compound; symmetry; system; method; remark; result
Be₂Mg₂STe₃; P4̄m2; -; MACE-MPA-0 (machine-learned potential); -; lowest Γ-point phonon frequency excluding acoustic modes (imaginary reported as negative) 27.51 1/cm
NiAl₄; R3̄m; on the lattice of AgAl4; HSE06; -; lowest Γ-point phonon frequency excluding acoustic modes (imaginary reported as negative) 65.80 1/cm
In₄Al₃Sb₄As₃; R3m; -; MACE-MPA-0 (machine-learned potential); -; lowest Γ-point phonon frequency excluding acoustic modes (imaginary reported as negative) 21.48 1/cm
α-N; Pa-3; at 4.5 GPa; vdW-DF3-opt1; doubtful: the result may have an error that comes from the set-up or the analysis; lowest Γ-point phonon frequency excluding acoustic modes (imaginary reported as negative) 40.19 1/cm
Ba3La; Cmmm; -; HSE06; -; lowest Γ-point phonon frequency excluding acoustic modes (imaginary reported as negative) 17.26 1/cm
Ge₆SiC; P3m1; +1.5% biaxial strain in the (0001) plane; LDA; -; lowest Γ-point phonon frequency excluding acoustic modes (imaginary reported as negative) 54.90 1/cm
CdBr₃; C2; -; PBEsol; -; "lowest Γ-point phonon frequency excluding acoustic modes (imaginary reported as negative) 23.85 1/cm; orientationally averaged electronic relative permittivity εr,∞ 3.804; mean long-wavelength refractive index 1.950"
VW2; I4/mmm; -; MACE-MPA-0 (machine-learned potential); -; lowest Γ-point phonon frequency excluding acoustic modes (imaginary reported as negative) 154.4 1/cm
YHf₂N₃; P3̄m1; +1% uniaxial strain along [0001]; r2SCAN; -; lowest Γ-point phonon frequency excluding acoustic modes (imaginary reported as negative) 98.67 1/cm
MgO; P42/mnm; -; r2SCAN; -; lowest Γ-point phonon frequency excluding acoustic modes (imaginary reported as negative) 108.9 1/cm
TaAu; P4/mmm; -; WC; -; lowest Γ-point phonon frequency excluding acoustic modes (imaginary reported as negative) 109.6 1/cm
Ti2TaNbCu8; C2/m; +2% biaxial strain in the (010) plane; r2SCAN; -; lowest Γ-point phonon frequency excluding acoustic modes (imaginary reported as negative) 79.73 1/cm
MgVI4; R-3m; +3.6% uniaxial strain along [11-20]; PET-OMat-S+D3(BJ) (machine-learned potential); -; lowest Γ-point phonon frequency excluding acoustic modes (imaginary reported as negative) 13.95 1/cm
In₄As₃Sb; Pmm2; -; PBEsol; -; lowest Γ-point phonon frequency excluding acoustic modes (imaginary reported as negative) 39.28 1/cm
CdTaN₂; P4/mmm; -; PBEsol; -; lowest Γ-point phonon frequency excluding acoustic modes (imaginary reported as negative) -366.9 1/cm
RbNa₂AuO₂; Pnnm; -; MACE-MPA-0 (machine-learned potential); -; lowest Γ-point phonon frequency excluding acoustic modes (imaginary reported as negative) 39.81 1/cm